Calculated properties

compound; functional; tuned fraction of short-range exact exchange [%]; Wannier spread Ω of the orbital used for tuning [Å²]
monoclinic aluminum niobate; an optimally tuned hybrid (PBE-based); 25.6; 1.05